Pd4In3Sn2Sb (P3m1), at the lattice parameters of Au4In3Sn2Sb
functional: PBEsol
density of electronic states g(E) within roughly 0.2 eV on either side of the Fermi level: 0.403 states/eV per atom

InCuGa2Te4 (I-42m)
functional: r2SCAN
density of electronic states g(E) within roughly 0.2 eV on either side of the Fermi level: 0.518 states/eV per atom

Ag3Cu4 (I4/mmm), biaxial ε_∥ = -1%, (001) plane
functional: BLYP
density of electronic states g(E) within roughly 0.2 eV on either side of the Fermi level: 0.289 states/eV per atom

LuNb2Al4 (I4/mmm)
functional: OFR2
density of electronic states g(E) within roughly 0.2 eV on either side of the Fermi level: 0.466 states/eV per atom

Sc4SnSe3 (Cmmm), biaxial ε_∥ = -2.25%, (010) plane
functional: rMS-RPBEl
density of electronic states g(E) within roughly 0.2 eV on either side of the Fermi level: 0.422 states/eV per atom

Ru4Pd4Ni (I4/mmm)
functional: r2SCAN
density of electronic states g(E) within roughly 0.2 eV on either side of the Fermi level: 1.386 states/eV per atom

Sr2Zn3Ga4Sn (P-4m2)
functional: WC
density of electronic states g(E) within roughly 0.2 eV on either side of the Fermi level: 0.336 states/eV per atom

Ba4PtOI2 (P2/m)
functional: PBEsol
density of electronic states g(E) within roughly 0.2 eV on either side of the Fermi level: 0.493 states/eV per atom

La4AsPTe2 (Pmm2), -2% biaxial strain in the (001) plane
functional: HSE06
density of electronic states g(E) within roughly 0.2 eV on either side of the Fermi level: 0.264 states/eV per atom
strain energy: 10.13 meV atom⁻¹
average in-plane stress (σ_xx + σ_yy)/2 (tensile > 0): -2.667 GPa

WAl2OF5 (I4mm)
functional: PBEsol
remark: doubtful: the average over energy may be far from the value at the Fermi level itself, and can even change the other way
density of electronic states g(E) within roughly 0.2 eV on either side of the Fermi level: 0.581 states/eV per atom

CeBiTe (P4/nmm), at the lattice parameters of LaBiTe
functional: PBEsol
density of electronic states g(E) within roughly 0.2 eV on either side of the Fermi level: 3.367 states/eV per atom
degree of spin polarisation around E_F: 88.99 %
maximum site-projected spin moment: 0.804 Bohr magnetons

Nb3Ru (Cmcm), +3% biaxial strain in the (001) plane, other dimensions held
functional: WC
density of electronic states g(E) within roughly 0.2 eV on either side of the Fermi level: 0.639 states/eV per atom